SnAlGa in #216 was studied in r2SCAN meta-GGA, where its wavelength of the reflectance dip equals 410 nm and its minimum reflectance of the dip equals 51 %.

Within r2SCAN meta-GGA, Pu2Si2O7 in #12 is found to have an electron effective mass along b of 11 m_0 and an electron m* at 24° relative to [101] of 39 m_0.